single gas-phase pair of neutral Re and Hg atoms, lowest electronic state found, head-on collision, vs. center-of-mass energy; scalar-relativistic ωB97M-V (remark: not checked against measurements; lacks spin-orbit coupling, which matters here); closest-approach distance at 1 eV 2.420 Å; closest-approach distance at 3 eV 2.168 Å; closest-approach distance at 10 eV 1.870 Å; closest-approach distance at 30 eV 1.582 Å; closest-approach distance at 100 eV 1.273 Å
single gas-phase pair of neutral C and Au atoms, lowest electronic state found, head-on collision, vs. center-of-mass energy; scalar-relativistic PBE0 (remark: not checked against measurements); closest-approach distance at 1000 eV 0.4525 Å; closest-approach distance at 3000 eV 0.3008 Å
single gas-phase pair of neutral V and Tc atoms, lowest electronic state found, head-on collision, vs. center-of-mass energy; scalar-relativistic CCSD(T) (remark: not checked against measurements; less sure, as one determinant describes the pair poorly); closest-approach distance at 1 eV 1.469 Å; closest-approach distance at 3 eV 1.427 Å; closest-approach distance at 10 eV 1.332 Å; closest-approach distance at 30 eV 1.191 Å
single gas-phase pair of neutral H and Sc atoms, lowest electronic state found, head-on collision, vs. center-of-mass energy; scalar-relativistic ωB97M-V (remark: not checked against measurements); closest-approach distance at 1000 eV 0.1379 Å; closest-approach distance at 3000 eV 0.0658 Å
single gas-phase pair of neutral Al and Ir atoms, lowest electronic state found, head-on collision, vs. center-of-mass energy; scalar-relativistic Hartree-Fock (remark: not checked against measurements; lacks spin-orbit coupling, which matters here); closest-approach distance at 1 eV 1.847 Å; closest-approach distance at 3 eV 1.735 Å; closest-approach distance at 10 eV 1.537 Å; closest-approach distance at 30 eV 1.302 Å; closest-approach distance at 100 eV 1.032 Å
an isolated pair of neutral P and Sc atoms, lowest electronic state found, head-on collision, by centre-of-mass energy; scalar-relativistic Hartree-Fock (remark: not checked against measurements); closest-approach distance at 1000 eV 0.4448 Å; closest-approach distance at 3000 eV 0.2883 Å
single gas-phase pair of neutral In and Ta atoms, lowest electronic state found, head-on collision, vs. center-of-mass energy; scalar-relativistic ωB97M-V (remark: not checked against measurements; lacks spin-orbit coupling, which matters here); closest-approach distance at 1 eV 2.199 Å; closest-approach distance at 3 eV 2.051 Å; closest-approach distance at 10 eV 1.802 Å; closest-approach distance at 30 eV 1.533 Å; closest-approach distance at 100 eV 1.232 Å
single gas-phase pair of neutral Rb and Bi atoms, lowest electronic state found, head-on collision, vs. center-of-mass energy; scalar-relativistic ωB97M-V (remark: not checked against measurements); closest-approach distance at 300 eV 0.992 Å; closest-approach distance at 1000 eV 0.733 Å; closest-approach distance at 3000 eV 0.530 Å
single gas-phase pair of neutral Pt and Bi atoms, lowest electronic state found, head-on collision, vs. center-of-mass energy; scalar-relativistic r2SCAN (remark: not checked against measurements); closest-approach distance at 300 eV 1.063 Å; closest-approach distance at 1000 eV 0.807 Å; closest-approach distance at 3000 eV 0.605 Å
an isolated pair of neutral Cd and Re atoms, lowest electronic state found, head-on collision, by centre-of-mass energy; scalar-relativistic ωB97M-V (remark: not checked against measurements); closest-approach distance at 300 eV 0.976 Å; closest-approach distance at 1000 eV 0.738 Å; closest-approach distance at 3000 eV 0.543 Å
single gas-phase pair of neutral Cl and Pb atoms, lowest electronic state found, head-on collision, vs. center-of-mass energy; scalar-relativistic Hartree-Fock (remark: not checked against measurements); closest-approach distance at 300 eV 0.870 Å; closest-approach distance at 1000 eV 0.626 Å; closest-approach distance at 3000 eV 0.436 Å
an isolated pair of neutral S and Xe atoms, lowest electronic state found, head-on collision, by centre-of-mass energy; scalar-relativistic Hartree-Fock (remark: not checked against measurements); closest-approach distance at 1 eV 2.727 Å; closest-approach distance at 3 eV 2.113 Å; closest-approach distance at 10 eV 1.736 Å; closest-approach distance at 30 eV 1.459 Å; closest-approach distance at 100 eV 1.146 Å; closest-approach distance at 300 eV 0.848 Å
single gas-phase pair of neutral Ni and Te atoms, lowest electronic state found, head-on collision, vs. center-of-mass energy; scalar-relativistic CCSD(T) (remark: not checked against measurements); closest-approach distance at 10 eV 1.551 Å; closest-approach distance at 30 eV 1.347 Å; closest-approach distance at 100 eV 1.093 Å
single gas-phase pair of neutral P and Rb atoms, lowest electronic state found, head-on collision, vs. center-of-mass energy; scalar-relativistic CCSD(T) (remark: not checked against measurements); closest-approach distance at 1 eV 2.253 Å; closest-approach distance at 3 eV 1.961 Å; closest-approach distance at 10 eV 1.624 Å; closest-approach distance at 30 eV 1.343 Å; closest-approach distance at 100 eV 1.045 Å; closest-approach distance at 300 eV 0.761 Å
single gas-phase pair of neutral Ar and K atoms, lowest electronic state found, head-on collision, vs. center-of-mass energy; scalar-relativistic LDA (remark: not checked against measurements); closest-approach distance at 1 eV 2.297 Å; closest-approach distance at 3 eV 2.019 Å; closest-approach distance at 10 eV 1.685 Å; closest-approach distance at 30 eV 1.348 Å; closest-approach distance at 100 eV 0.979 Å; closest-approach distance at 300 eV 0.720 Å
an isolated pair of neutral F and Rh atoms, lowest electronic state found, head-on collision, by centre-of-mass energy; scalar-relativistic MP2 (remark: not checked against measurements); closest-approach distance at 1 eV 1.430 Å; closest-approach distance at 3 eV 1.376 Å; closest-approach distance at 10 eV 1.255 Å; closest-approach distance at 30 eV 1.089 Å; closest-approach distance at 100 eV 0.863 Å; closest-approach distance at 300 eV 0.660 Å
an isolated pair of neutral Pd and Pb atoms, lowest electronic state found, head-on collision, by centre-of-mass energy; scalar-relativistic ωB97M-V (remark: not checked against measurements; lacks spin-orbit coupling, which matters here); closest-approach distance at 1 eV 2.027 Å; closest-approach distance at 3 eV 1.931 Å; closest-approach distance at 10 eV 1.757 Å; closest-approach distance at 30 eV 1.542 Å; closest-approach distance at 100 eV 1.270 Å
single gas-phase pair of neutral Te and W atoms, lowest electronic state found, head-on collision, vs. center-of-mass energy; scalar-relativistic LDA (remark: not checked against measurements; lacks spin-orbit coupling, which matters here); closest-approach distance at 1 eV 1.899 Å; closest-approach distance at 3 eV 1.845 Å; closest-approach distance at 10 eV 1.715 Å; closest-approach distance at 30 eV 1.527 Å; closest-approach distance at 100 eV 1.250 Å
single gas-phase pair of neutral Cu and Cd atoms, lowest electronic state found, head-on collision, vs. center-of-mass energy; scalar-relativistic MP2 (remark: not checked against measurements); closest-approach distance at 1 eV 1.979 Å; closest-approach distance at 3 eV 1.824 Å; closest-approach distance at 10 eV 1.597 Å; closest-approach distance at 30 eV 1.364 Å; closest-approach distance at 100 eV 1.101 Å; closest-approach distance at 300 eV 0.854 Å
single gas-phase pair of neutral S and Cs atoms, lowest electronic state found, head-on collision, vs. center-of-mass energy; scalar-relativistic Hartree-Fock (remark: not checked against measurements); closest-approach distance at 1 eV 2.211 Å; closest-approach distance at 3 eV 2.049 Å; closest-approach distance at 10 eV 1.763 Å; closest-approach distance at 30 eV 1.469 Å; closest-approach distance at 100 eV 1.154 Å; closest-approach distance at 300 eV 0.853 Å
an isolated pair of neutral Ne and Mn atoms, lowest electronic state found, head-on collision, by centre-of-mass energy; scalar-relativistic LDA (remark: not checked against measurements); closest-approach distance at 1000 eV 0.4022 Å; closest-approach distance at 3000 eV 0.2537 Å
single gas-phase pair of neutral Na and Hg atoms, lowest electronic state found, head-on collision, vs. center-of-mass energy; scalar-relativistic MP2 (remark: not checked against measurements); closest-approach distance at 1000 eV 0.548 Å
single gas-phase pair of neutral P and Br atoms, lowest electronic state found, head-on collision, vs. center-of-mass energy; scalar-relativistic PBE0 (remark: not checked against measurements); closest-approach distance at 1000 eV 0.511 Å; closest-approach distance at 3000 eV 0.3356 Å
single gas-phase pair of neutral Zn and Sr atoms, lowest electronic state found, head-on collision, vs. center-of-mass energy; scalar-relativistic LDA (remark: not checked against measurements); closest-approach distance at 1 eV 2.494 Å; closest-approach distance at 3 eV 2.108 Å; closest-approach distance at 10 eV 1.678 Å; closest-approach distance at 30 eV 1.354 Å; closest-approach distance at 100 eV 1.053 Å; closest-approach distance at 300 eV 0.815 Å
single gas-phase pair of neutral Cl and Co atoms, lowest electronic state found, head-on collision, vs. center-of-mass energy; scalar-relativistic MP2 (remark: not checked against measurements); closest-approach distance at 1 eV 1.535 Å; closest-approach distance at 3 eV 1.471 Å; closest-approach distance at 10 eV 1.327 Å; closest-approach distance at 30 eV 1.127 Å; closest-approach distance at 100 eV 0.880 Å; closest-approach distance at 300 eV 0.686 Å
single gas-phase pair of neutral Be and Sc atoms, lowest electronic state found, head-on collision, vs. center-of-mass energy; scalar-relativistic PBE0 (remark: not checked against measurements); closest-approach distance at 1 eV 1.858 Å; closest-approach distance at 3 eV 1.587 Å; closest-approach distance at 10 eV 1.204 Å; closest-approach distance at 30 eV 0.945 Å; closest-approach distance at 100 eV 0.690 Å; closest-approach distance at 300 eV 0.4597 Å
single gas-phase pair of neutral Ge and I atoms, lowest electronic state found, head-on collision, vs. center-of-mass energy; scalar-relativistic ωB97M-V (remark: not checked against measurements); closest-approach distance at 1 eV 1.939 Å; closest-approach distance at 3 eV 1.856 Å; closest-approach distance at 10 eV 1.680 Å; closest-approach distance at 30 eV 1.448 Å; closest-approach distance at 100 eV 1.153 Å; closest-approach distance at 300 eV 0.905 Å
an isolated pair of neutral Al and Hf atoms, lowest electronic state found, head-on collision, by centre-of-mass energy; scalar-relativistic MP2 (remark: not checked against measurements; lacks spin-orbit coupling, which matters here); closest-approach distance at 10 eV 1.580 Å; closest-approach distance at 30 eV 1.314 Å; closest-approach distance at 100 eV 1.030 Å
an isolated pair of neutral Cr and Au atoms, lowest electronic state found, head-on collision, by centre-of-mass energy; scalar-relativistic r2SCAN (remark: not checked against measurements); closest-approach distance at 1000 eV 0.647 Å; closest-approach distance at 3000 eV 0.4657 Å
single gas-phase pair of neutral S and Au atoms, lowest electronic state found, head-on collision, vs. center-of-mass energy; scalar-relativistic MP2 (remark: not checked against measurements); closest-approach distance at 1 eV 1.713 Å; closest-approach distance at 3 eV 1.644 Å; closest-approach distance at 10 eV 1.499 Å; closest-approach distance at 30 eV 1.305 Å; closest-approach distance at 100 eV 1.059 Å; closest-approach distance at 300 eV 0.836 Å
single gas-phase pair of neutral Si and W atoms, lowest electronic state found, head-on collision, vs. center-of-mass energy; scalar-relativistic MP2 (remark: not checked against measurements; lacks spin-orbit coupling, which matters here); closest-approach distance at 1 eV 1.746 Å; closest-approach distance at 3 eV 1.673 Å; closest-approach distance at 10 eV 1.510 Å; closest-approach distance at 100 eV 1.035 Å
an isolated pair of neutral Li and Ba atoms, lowest electronic state found, head-on collision, by centre-of-mass energy; scalar-relativistic Hartree-Fock (remark: not checked against measurements); closest-approach distance at 1000 eV 0.3464 Å; closest-approach distance at 3000 eV 0.2108 Å